First-principles data

(101)-oriented alpha-cristobalite SiO2 with 4.9 Q3 Si-OH surface sites per nm², band of the C-C stretch of CH3 bonded to C (mixed with the C-C stretch of CH2 bonded to C and Si; one mode per cell) at the reacting site after the step O-H* + Si(nPr)(OMe)3 → O-Si(nPr)(OMe)2* + MeOH, simulation cell of 1.6 nm² by GGA-PBEsol (remark: not checked against measurements; the product may have lower forms; rough, from few k-points) → infrared intensity (per cell, summed over both in-plane directions) 12 km/mol
clean Si(111)-2×2 with adatoms, band of the antisymmetric Sn-H stretch of SnH3 bonded to Si (2 modes per cell) at the reacting site after the step SnH4(g) → SnH3* + H* (at an adatom and the nearest rest atom (bare Si and bare Si)), 1.5 nm² cell by GGA-PBEsol (remark: not checked against measurements; the product may have lower forms) → infrared intensity (per cell, field normal to the surface) 0.1 km/mol